- orthorhombic Pca2_1 ZrO2 with Al and Ti on 12.5% and 6.25% of the cation sites and compensating V_O on 3.12% of the O sites, stress-free, one Zr26Al4Ti2O62 SQS, monodomain, 1 = long axis, 3 = polarization direction with fluorite as the nonpolar reference: r²SCAN (remark: not checked against measurements) piezoelectric constant e33 -1.81 C/m2, piezoelectric constant e31 -1.69 C/m2, piezoelectric constant e32 -1.35 C/m2, piezoelectric constant e15 -0.30 C/m2, piezoelectric constant e24 0.37 C/m2